{"compound": "Nb (110)", "system": "slab: large", "method": "RPBE", "adsorption energy of H by RPBE [eV]": -0.78, "adsorption energy of S by RPBE [eV]": -2.89, "adsorption energy of H less that of S by RPBE [eV]": 2.11}
{"compound": "hafnium titanium nitride (Hf2TiN3)", "space_group": "P-3m1, No. 164", "system": "(01-12) surface plane, slab: large", "method": "RPBE", "adsorption energy of H by RPBE [eV]": -0.44}
{"compound": "TaNbSe", "space_group": "P4/nmm", "system": "(001) surface", "method": "RPBE", "adsorption energy of H by RPBE [eV]": 0.54}
{"compound": "CaPd2Si2", "space_group": "I4/mmm", "method": "RPBE", "adsorption energy of H by RPBE [eV]": -0.18}
{"compound": "intermetallic CaZr2Ir2 (001)", "space_group": "I4/mmm, No. 139", "method": "RPBE", "adsorption energy of H by RPBE [eV]": -0.541}
{"compound": "aluminum zirconium nitride (AlZr4N3)", "space_group": "P6_3/mmc, No. 194", "system": "(10-10) surface plane", "method": "RPBE", "adsorption energy of H by RPBE [eV]": -0.73}
{"compound": "Ag2CdSnSe2S2 (010)", "space_group": "Pc, No. 7", "method": "RPBE", "remark": "relaxed again to a volume 10% larger than its try's", "adsorption energy of H by RPBE [eV]": 0.84}
{"compound": "Zn2Ni3SbO8 (01-12)", "space_group": "R-3m, No. 166", "method": "RPBE", "adsorption energy of H by RPBE [eV]": -1.039, "adsorption energy of CO by RPBE [eV]": -0.31, "adsorption energy of H less that of CO by RPBE [eV]": -0.73}
{"compound": "titanium niobium carbide (TiNb2C3)", "space_group": "Immm, No. 71", "system": "slab: large", "method": "RPBE", "adsorption energy of H by RPBE [eV]": 0.17, "adsorption energy of OH by RPBE [eV]": -0.081, "adsorption energy of H less that of OH by RPBE [eV]": 0.25}
{"compound": "intermetallic CaNi4Ga2 (310)", "space_group": "P4_2/mnm, No. 136", "method": "RPBE", "adsorption energy of H by RPBE [eV]": -0.73, "adsorption energy of NH2 by RPBE [eV]": -0.88, "adsorption energy of H less that of NH2 by RPBE [eV]": 0.15}
{"compound": "titanium tantalum boride (TiTaB4)", "space_group": "P6/mmm, No. 191", "system": "(10-12) surface plane", "method": "RPBE", "adsorption energy of H by RPBE [eV]": -0.63}
{"compound": "C15 HfMo2 (311)", "method": "RPBE", "adsorption energy of H by RPBE [eV]": -0.916}
{"compound": "intermetallic MnCo5Ga2 (11-20)", "space_group": "R-3m, No. 166", "system": "slab: large", "method": "RPBE", "adsorption energy of H by RPBE [eV]": -0.60, "adsorption energy of S by RPBE [eV]": -2.14, "adsorption energy of H less that of S by RPBE [eV]": 1.55}
{"compound": "calcium vanadium tungsten oxide (Ca2VWO6)", "space_group": "P2_1/c, No. 14", "system": "(11-3) surface plane", "method": "RPBE", "adsorption energy of H by RPBE [eV]": -0.95}
{"compound": "intermetallic Cu6Sn5", "space_group": "C2/c, No. 15", "method": "RPBE", "adsorption energy of H by RPBE [eV]": -0.04, "adsorption energy of O by RPBE [eV]": 0.52, "adsorption energy of H less that of O by RPBE [eV]": -0.55}
{"compound": "rhodium telluride (Rh3Te8)", "space_group": "R-3, No. 148", "system": "(10-11) surface plane", "method": "RPBE", "adsorption energy of H by RPBE [eV]": -0.17, "adsorption energy of O by RPBE [eV]": 1.69, "adsorption energy of H less that of O by RPBE [eV]": -1.86}
{"compound": "yttrium zirconium nitride (Y2Zr2N3)", "space_group": "C2/m, No. 12", "system": "(31-1) surface plane", "method": "RPBE", "adsorption energy of H by RPBE [eV]": -0.77, "adsorption energy of OH by RPBE [eV]": -1.871, "adsorption energy of H less that of OH by RPBE [eV]": 1.11}
{"compound": "Pd2Al", "space_group": "Pnma", "system": "(210) surface", "method": "RPBE", "adsorption energy of H by RPBE [eV]": -0.319, "adsorption energy of CO by RPBE [eV]": -1.07, "adsorption energy of H less that of CO by RPBE [eV]": 0.75}
{"compound": "ScHf4TaGe4", "space_group": "P4/m", "system": "(100) surface", "method": "RPBE", "adsorption energy of H by RPBE [eV]": -0.92, "adsorption energy of OH by RPBE [eV]": -2.477, "adsorption energy of H less that of OH by RPBE [eV]": 1.56}
{"compound": "Ti6Ge5", "space_group": "Ibam", "system": "(010) surface", "method": "RPBE", "adsorption energy of H by RPBE [eV]": -0.64}
{"compound": "cadmium zinc selenide (CdZn2Se3)", "space_group": "Imm2, No. 44", "system": "(100) surface plane", "method": "RPBE", "remark": "relaxed again to a volume 9% larger than its try's", "adsorption energy of H by RPBE [eV]": 1.45}
{"compound": "intermetallic Sc2Ni2Pb (010)", "space_group": "Cmmm, No. 65", "method": "RPBE", "adsorption energy of H by RPBE [eV]": -0.771, "adsorption energy of CO by RPBE [eV]": -1.67, "adsorption energy of H less that of CO by RPBE [eV]": 0.90}
{"compound": "Ti4BN2", "space_group": "C2/m", "system": "(31-1) surface, slab: large", "method": "RPBE", "adsorption energy of H by RPBE [eV]": -0.895}
{"compound": "intermetallic Mn2Fe3Ga3 (221)", "space_group": "Cmmm, No. 65", "system": "slab: large", "method": "RPBE", "adsorption energy of H by RPBE [eV]": -0.76, "adsorption energy of N by RPBE [eV]": -0.58, "adsorption energy of H less that of N by RPBE [eV]": -0.18}
{"compound": "BaPd5Sn3", "space_group": "Cmcm", "system": "(010) surface", "method": "RPBE", "adsorption energy of H by RPBE [eV]": 0.20, "adsorption energy of CO by RPBE [eV]": -1.11, "adsorption energy of H less that of CO by RPBE [eV]": 1.32}
{"compound": "intermetallic Eu2Ni2Hg (010)", "space_group": "Cmmm, No. 65", "method": "RPBE", "adsorption energy of H by RPBE [eV]": -0.489, "adsorption energy of CO by RPBE [eV]": -1.64, "adsorption energy of H less that of CO by RPBE [eV]": 1.15}
{"compound": "molybdenum cobalt carbide (Mo4Co2C)", "space_group": "Fd-3m, No. 227", "system": "(111) surface plane, slab: large", "method": "RPBE", "adsorption energy of H by RPBE [eV]": -0.71}
{"compound": "rhodium arsenide (Rh2As)", "space_group": "Fm-3m, No. 225", "system": "(111) surface plane", "method": "RPBE", "adsorption energy of H by RPBE [eV]": 0.24, "adsorption energy of CH3 by RPBE [eV]": 1.02, "adsorption energy of H less that of CH3 by RPBE [eV]": -0.79}
{"compound": "intermetallic Mg5Pd6Bi (010)", "space_group": "Cmmm, No. 65", "method": "RPBE", "adsorption energy of H by RPBE [eV]": -0.26}
{"compound": "Co4Cd", "space_group": "I4/m", "system": "(121) surface", "method": "RPBE", "adsorption energy of H by RPBE [eV]": -0.31, "adsorption energy of OH by RPBE [eV]": -0.27, "adsorption energy of H less that of OH by RPBE [eV]": -0.04}
{"compound": "SrTi2Bi2O", "space_group": "P4/mmm", "system": "(001) surface", "method": "RPBE", "adsorption energy of H by RPBE [eV]": -0.24}
{"compound": "Zr5C3N2 (10-110)", "space_group": "R-3m, No. 166", "system": "slab: large", "method": "RPBE", "adsorption energy of H by RPBE [eV]": -0.21}